Compound  Space group  Method  Formation energy [eV/atom]
AlTi$_2$O$_5$  Cmcm  r²SCAN+U  -3.3
Th4AlGe  I422  r²SCAN+rVV10  -0.4
CaVO$_2$  Fd-3m  r²SCAN+U  -2.7
TmTaB$_4$  P6/mmm  DFT (r2SCAN)  -0.9
YAl$_3$Ge$_3$  Cmc2$_1$  DFT (r2SCAN)  -0.4
Ga$_2$AlSb$_3$  I-4m2  r²SCAN+rVV10  -0.2
Ti$_3$Co$_2$Ga$_3$  P-62m  DFT (r2SCAN)  -0.5
ZrSnSe4  P2/m  hybrid DFT (HSE06)  -0.9
KCu$_3$P$_3$O$_8$F$_6$  C2/c  r²SCAN+U+rVV10  -2.2
SnGe$_2$As$_3$  C2/m  r²SCAN+rVV10  0.0
NaCu(SO$_4$)F  C2/c  r²SCAN+U+rVV10  -1.8
Pu$_2$Ga  P6$_3$/mmc  DFT (r2SCAN)  -0.4
LaCdGa  P6$_3$/mmc  DFT (r2SCAN)  -0.6
AgCdAlTe$_3$  Cm  DFT (r2SCAN)  -0.5
Sn$_2$MoO$_6$  P4$_2$/mnm  hybrid DFT (HSE06)  -1.7
NaMn2(PO4)(P2O7)  C2/c  DFT (r2SCAN)  -2.3
SrAg$_8$Al$_4$  I4/mmm  DFT (r2SCAN)  -0.2
GdIr  Cmcm  DFT (r2SCAN)  -0.7
TlLaS$_2$  R-3m  DFT (r2SCAN)  -1.7
ThCo$_2$Sn$_2$  P4/nmm  DFT (r2SCAN)  -0.3
MgGa$_2$SiN$_4$  Pmn2$_1$  hybrid DFT (HSE06)  -0.9
InAl$_2$As$_3$  Cc  r²SCAN+rVV10  -0.5
BaGeTeO$_6$  P312  r²SCAN+U  -2.1
Ag2CdSiTe4  I-4  r²SCAN+rVV10  -0.2
CdAsP  I2$_1$2$_1$2$_1$  DFT (r2SCAN)  -0.1
CuCd$_2$InS$_4$  Cm  hybrid DFT (HSE06)  -0.7
AgGaAl$_2$As$_2$Te$_2$  P-4m2  hybrid DFT (HSE06)  -0.5
Ca$_2$CoIrO$_6$  P2$_1$/c  DFT (r2SCAN)  -2.0
Ho$_2$Ta$_2$C$_3$  C2/m  DFT (r2SCAN)  -0.7
SrAl4O7  C2/c  r²SCAN0  -3.4
scandium orthoaluminate  R-3  DFT (r2SCAN)  -3.5
Sr$_3$Sc$_4$O$_9$  R3  r²SCAN0  -3.6